Calculated properties

crystal, space group, case, method, formation energy E_f [eV]
zirconium titanium niobium nitride Zr4TiNbN6, P3m1, "neutral N vacancy (site 6 of 6), 48-atom cell, from the pure elements", r2SCAN meta-GGA, 3.45